Simulation summary

Task: estimate the r²SCAN+D3(BJ) result for Re1 S1 Se1 (P-6m2).
Answer: mean density of states in a window of roughly ±0.2 eV centred on EF 0.952 states/eV per atom

Task: estimate the r2SCAN meta-GGA result for Ga2 Pd1 Pt1 (P4/mmm).
Answer: mean density of states in a window of roughly ±0.2 eV centred on EF 0.332 states/eV per atom and average electron speed at the Fermi level 8.747 10⁵ m/s

Q: What does AM05 give for α-Bi (remark: doubtful)?
A: The mean density of states in a window of roughly ±0.2 eV centred on EF is 0.067 states/eV per atom.

Q: What does r²SCAN+rVV10 give for Ge1 Pd6 Si2 (P-62m) (ε_biax = +1% in the (0001) plane)?
A: The mean density of states in a window of roughly ±0.2 eV centred on EF is 0.199 states/eV per atom.